HSEsol gives La3Ni2S6 [No. 139] a mean density of states in a window of roughly ±0.4 eV centred on E_F of 0.165 states/eV per atom.

GGA-PBEsol predicts that ordered Sn0.2Si0.8C [No. 160] has a directional harmonic mean hole mass ⟨1/m_h*⟩⁻¹ of 0.606 m0, a G_VRH of 150.7 GPa, a polycrystalline Young's modulus (Hill) of 360.4 GPa, a second-order elastic constant C11 of 419.1 GPa and a second-order elastic constant C12 of 103.0 GPa.

GGA-PBEsol predicts that rock-salt TlCl [Fm-3m] (+2% biaxial strain in the (110) plane, other dimensions held) has a computed minimum vertical band gap of 2.233 eV. As measured, unstrained TlCl (CsCl structure, Pm-3m) has a smallest direct gap of 3.41 eV (4.2 K, X6+ to X6-).

G0W0+BSE gives CaAl2S4 [I422] an index of refraction n at a wavelength of 589 nm accounting for electron-hole attraction of 2.190.

GGA-PBEsol gives ordered W0.5Mo0.5O3 [No. 160] (-0.5% biaxial strain in the (0001) plane) a ΔE vs. the undeformed cell of 0.553 meV atom⁻¹ and a mean in-plane stress σ_∥ (positive = tensile) of -1.162 GPa.

GGA-PBEsol gives YFeIrSi2 [No. 119] a lowest Γ-point phonon frequency excluding acoustic modes (imaginary reported as negative) of 146.4 cm-1.

GGA-PBEsol predicts that K2LiRhF6 [Fm-3m] has an E_f of -2.43 eV/atom.

HSE predicts that Y3Tl [No. 221] has a bulk modulus B_0 of 47 GPa.

GGA-PBEsol predicts that yttrium tantalate [No. 115] has a lowest Γ-point phonon frequency excluding acoustic modes (imaginary reported as negative) of -163.2 cm-1.

HSE06+D3 gives Sr3Bi2Te6 [R-3m] an atomic volume of 35.9 Å³ per atom.

r²SCAN predicts that HgMn3S2Te2 [No. 160] (remark: doubtful: it includes the strain energy of another functional's geometry) has an E_f of -0.62 eV/atom.

SevenNet-0 (machine-learned potential) predicts that Zn5CrNi2O8 [No. 123] has a bulk modulus B_0 of 164 GPa.

GGA-PBEsol gives PbGe2S3 [No. 11] (on the lattice of PbGe2Se3) an avg. NN distance r_NN of 2.589 Å and an average distance from the S site to its 6 nearest neighbors of 2.898 Å.

DD-r²SCANH predicts that MgBe3Se4 [No. 215] has a computed electronic band gap of 4.14 eV.

r²SCAN gives hexagonal close-packed ruthenium (remark: doubtful; without LO-TO splitting) a highest Γ-point phonon frequency of 263 cm-1.

HSE06+BSE predicts that C2H6O2S [No. 63] has an exciton binding energy (lowest direct state) of 2.169 eV, a lowest optically allowed excitonic transition energy of 6.525 eV and an index of refraction n at a wavelength of 589 nm accounting for electron-hole attraction of 1.627.

r²SCAN+D3(BJ) gives ordered TiBr2.5Cl0.5 [No. 38] a computed minimum vertical band gap of 0.452 eV.

CAM-B3LYP gives CaLa2O4 [No. 227] (on the lattice of CaY2O4) a computed electronic band gap of 8.38 eV.

HSE06+D3 predicts that C8O4Te2 [Pnnm] (+1% biaxial strain in the (001) plane) has an atomic volume of 17.2 Å³ per atom.

r²SCAN predicts that ordered Hf0.75Zr0.25O2 [No. 65] has an atomic volume of 10.8 Å³ per atom.

HSE gives Sc6AlN7 [No. 139] a computed minimum vertical band gap of 0.995 eV.

MACE-MPA-0 (machine-learned potential) gives Hf2V3Os [R-3m] an E_f of -0.32 eV/atom.

MS1 gives SrFeBi2O6 [No. 146] (+2% uniaxial strain along [0001]) a net magnetization of 0.40 Bohr magnetons per atom.

PBE0 gives LuTaS4 [No. 13] a photon energy at which the absorption coefficient reaches 10 μm⁻¹ of 2.988 eV, an optical reflectance for 589 nm light of 26.16 %, a real part of the complex refractive index at 589 nm of 3.094, an imaginary refractive index (589 nm) of 0.000, a real part of the complex refractive index at 193 nm of 2.559 and an imaginary refractive index (193 nm) of 1.480.

GGA-PBEsol gives Nb2CoSi3 [No. 65] an E_f of -0.41 eV/atom.

HSE predicts that Pt2NiZn [I4/mmm] (spins alternating (110) planes) (remark: doubtful: it includes the strain energy of another functional's geometry) has a relative energy E_rel (FM-initialized state taken as zero) of 59.86 meV per Ni atom.

r²SCAN+D3(BJ)-ATM predicts that C4H5IN2O [No. 2] has a computed electronic band gap of 3.69 eV.

rMS-RPBEl predicts that AlSnTe3 [P-31m] (on the lattice of AlGeTe3) has a directional harmonic mean hole mass ⟨1/m_h*⟩⁻¹ of 0.444 m0.

HSE predicts that Eu2Zn7Al [No. 115] (+1% uniaxial strain along [110]) (remark: doubtful) has a mean density of states in a window of roughly ±0.2 eV centred on E_F of 0.465 states/eV per atom.

EAM (force field) gives Co2NiCu3 [P3m1] a G_VRH of 60.38 GPa, a polycrystalline Young's modulus (Hill) of 158.5 GPa, a second-order elastic constant C11 of 242.3 GPa, a second-order elastic constant C12 of 120.5 GPa, a second-order elastic constant C13 of 71.10 GPa and a second-order elastic constant C33 of 261.0 GPa.

AM05 predicts that NiMgAs [No. 216] (on the lattice of NiZnAs) has a computed electronic band gap of 0.00 eV.

HSE12s gives C15H7Cl2N4O2 [No. 14] a computed minimum vertical band gap of 0.490 eV and a directional harmonic mean hole mass ⟨1/m_h*⟩⁻¹ of 1.121 m0.